Q: What does PBE give for monoclinic Ga2S3 [Cc]?
A: The magnetic moment is 0.0 μB per atom.

Q: What does r2SCAN+rVV10 give for lanthanum diiodide (LaI2) [R-3m]?
A: The magnetic moment is 0.0 μB per atom.

Task: estimate the PBEsol result for thallium tantalum selenide (Tl3TaSe4) [I-43m].
Answer: magnetic moment 0.0 μB per atom

Task: estimate the r2SCAN result for V6P2N [P-62m].
Answer: magnetic moment 0.0 μB per atom

Q: What does PBE give for NaSnP [P63mc]?
A: The magnetic moment is 0.0 μB per atom.

Task: estimate the r2SCAN result for LiAl(PO4)F [P-1].
Answer: magnetic moment 0.0 μB per atom

Q: What does PBE give for Ni2La2NaN3 [I4/mmm]?
A: The magnetic moment is 0.0 μB per atom.

Task: estimate the r2SCAN+rVV10 result for Th6O3N3Te8 [Amm2].
Answer: magnetic moment 0.0 μB per atom

Task: estimate the r2SCAN+rVV10 result for PdPbBr6 [P42/m].
Answer: magnetic moment 0.0 μB per atom

Task: estimate the r2SCAN result for Cu2RaO4 [Cmmm].
Answer: magnetic moment 0.0 μB per atom

Task: estimate the r2SCAN+U result for FeCaO2Cl [P21/m].
Answer: magnetic moment 0.0 μB per atom

Q: What does r2SCAN give for Ni2FeMnSb2 [P-4m2]?
A: The magnetic moment is 1.4 μB per atom.

Task: estimate the PBE result for FeY6Sb2 [P-62m].
Answer: magnetic moment 0.1 μB per atom

Task: estimate the r2SCAN+rVV10 result for PtBiTeCl [Pca21].
Answer: magnetic moment 0.0 μB per atom

Q: What does r2SCAN give for Pb3Zn5Li8 [P-43m]?
A: The magnetic moment is 0.0 μB per atom.

Task: estimate the r2SCAN+rVV10 result for Al2AgLiTe4 [I-4].
Answer: magnetic moment 0.0 μB per atom

Q: What does r2SCAN give for 2H-copper aluminum oxide?
A: The magnetic moment is 0.0 μB per atom.

Q: What does r2SCAN give for MnNi3Zn2O8 [R-3m]?
A: The magnetic moment is 0.5 μB per atom.

Task: estimate the r2SCAN+D4 result for Te2SO7 [Pmn21].
Answer: magnetic moment 0.0 μB per atom

Q: What does HSEsol give for MoBr2Cl4 [P-1]?
A: The magnetic moment is 0.0 μB per atom.

Task: estimate the PBE result for FeYC [P4/nmm].
Answer: magnetic moment 0.0 μB per atom

Q: What does r2SCAN give for LiPt2 [P63/mmc]?
A: The magnetic moment is 0.1 μB per atom.

Q: What does PBE give for KAl(CO3)2 [R-3]?
A: The magnetic moment is 0.0 μB per atom.

Q: What does r2SCAN give for SnGe2As2 [P-3m1]?
A: The magnetic moment is 0.0 μB per atom.